Calculations on one O atom captured by the Mo monovacancy in orthorhombic dimolybdenum carbide (Pbcn) (O coordinated by 5 Mo and 2 C, vacancy formation energy included, O referenced to O2 gas and removed Mo to elemental Mo) with r2SCAN+rVV10 on rescaled r2SCAN geometries (remark: not checked against measurements; a lower form may have been missed) yield a solution energy (without zero-point energy) of 0.91 eV and a solution energy (with zero-point energy from r2SCAN) of 0.94 eV.
Calculations on a nickel interstitial (Ni_i) in gallium nitride (charge 0, atom: Ga with 3 N at 1.87 to 2.27 Å and 1 Ni at 2.08 Å, 2.1 Å from the defect) with HSE06 ΔSCF on r2SCAN geometries (remark: such values missed their lab check, which had only other elements) yield a core-level Ga 2p binding-energy shift (relative to the perfect crystal) of 0.07 eV.
Calculations on an Al atom (in C2H6Al; bonded to 2 C, and to 2 O of the surface) of the adsorbed product of the step O-H* + AlMe3 → O-AlMe2* + CH4 on hydroxylated anatase TiO2(001), with 4.7 terminal OH per nm² (coverage 0.78 per nm²) with PBEsol ΔSCF on r2SCAN+rVV10 geometries (remark: its lab check passed, but had no case like this; the real surface's full reconstruction is left out; its calibration, in a metal, may not carry over; the product may have lower forms) yield a core-level Al 2p3/2 binding energy (from the vacuum level of the adsorbate-free surface, calibrated to one measured line) of 78.01 eV.
Calculations on Mg on Si's site next to interstitial C in 4H-SiC (P63mc) (on the quasi-cubic site of Si, net spin 1 μB at charge +1 and 0 μB at charge 0, in a metastable form at charge 0) with HISS (remark: it has rearranged away from the named sites) yield a mass-weighted displacement ΔQ between the charge states (+1/0) of 1.51 amu^½ Å and a largest displacement of an atom between the charge states (+1/0) of 0.21 Å.
With rev-vdW-DF2, we obtain for an ordered monolayer of the phosphonic acid C7H9O3P (R-PO(OH)2 → RPO3H* + ½ H2, R = benzyl) on bare Au(111) surface (molecular coverage 3.43 nm⁻², 1 per periodic cell) (remark: without the herringbone reconstruction) a mean number of bonds to the surface of 2 per molecule and a mean bond length from the molecule's O to the surface's Au of 2.33 Å.
With PBEsol on HSE06 geometries, we obtain for a tin substitutional on phosphorus (Sn_P) in gallium phosphide (charge +1, spin 1, about C3v symmetry, nucleus: P with 4 Ga at 2.34 to 2.38 Å, 3.88 Å from the atom with the most spin, mean of 6 alike) (remark: the ground state is unsure; the isotropic part lacks core polarization; in a test radical the isotropic part was over 25% off the all-electron value) an isotropic ³¹P hyperfine coupling a of 17.4 MHz and an axial ³¹P hyperfine coupling b (A∥ = a + 2b) of 11.6 MHz.
Calculations on the band of the Si-O stretch of OH bonded to Si (mixed with the motion of the slab's own bonds; bend of OH bonded to Si; 5 modes per cell) at the reacting site before the step Hf-O-H* + TiCl4 → Hf-O-TiCl3* + HCl (earlier: HfCl4 binds at O-H and loses Cl as HCl, then H2O replaces the grafted group's Cl with OH, releasing HCl (three times)) on SiO2(101) (α-cristobalite, 4.9 single silanols/nm²) (cell area 1.6 nm²) with PBEsol yield a mean length of the stretching bonds of 1.629 Å.
Calculations on Cl_S in the top S plane paired with the nearest-site Cl_S in the bottom plane of free-standing ML 2H-WS2 with dielectric-dependent range-separated hybrid r2SCAN (remark: such values missed their lab check) yield a transition level above valence band (0/-1) of 2.39 eV, a transition level below conduction band (0/-1) of 0.54 eV and a transition level relative to the vacuum level (0/-1) of -4.04 eV.